| Crystal | Symmetry | Method | Result |
|---|---|---|---|
| CsCl-type RuTi | - | RPBE | elastic constant C44 83.42 GPa; Poisson's ratio (Hill average) 0.283; longitudinal speed of sound in a polycrystal 6.427 km/s; transverse speed of sound in a polycrystal 3.537 km/s; elastic Debye temperature 477.1 K |
| Mg3Zn2O5 | #166 | rigid-ion Morse (force field) | elastic constant C44 101.8 GPa |